First-principles data

Task: estimate the DFT (r2SCAN) result for Y2MgPd3Al4 [P-4m2].
Answer: CIELAB lightness L* 80, CIELAB red-green coordinate a* 6, yellowness (b*) 18 and C*ab 19

Task: estimate the DFT (r2SCAN) result for WScC₂ [P6₃/mmc].
Answer: CIELAB lightness L* 66, CIELAB red-green coordinate a* 10, yellowness (b*) -11 and C*ab 15

Q: What does DFT (r2SCAN) give for PdNi₃Ti₈ [P4/mmm]?
A: The CIELAB lightness L* is 81, the CIELAB red-green coordinate a* is -4, the yellowness (b*) is 7 and the C*ab is 8.

Task: estimate the DFT (r2SCAN) result for ZnRhMg₄ [I4/mcm].
Answer: CIELAB lightness L* 85, CIELAB red-green coordinate a* 1, yellowness (b*) 6 and C*ab 6

Task: estimate the DFT (r2SCAN) result for ZnNi₃Y₃ [Cmcm].
Answer: CIELAB lightness L* 78, CIELAB red-green coordinate a* 0.00, yellowness (b*) 0.00 and C*ab 1

Task: estimate the r²SCAN+rVV10 result for Ba6In2OF [Fm-3m].
Answer: CIELAB lightness L* 72, CIELAB red-green coordinate a* -1, yellowness (b*) 8 and C*ab 8

Q: What does DFT (r2SCAN) give for Cu₂Th [P6/mmm]?
A: The CIELAB lightness L* is 87, the CIELAB red-green coordinate a* is -6, the yellowness (b*) is 23 and the C*ab is 23.

Task: estimate the DFT (r2SCAN) result for Pt₄La₂LiGe₃ [P-4m2].
Answer: CIELAB lightness L* 72, CIELAB red-green coordinate a* 3, yellowness (b*) 4 and C*ab 5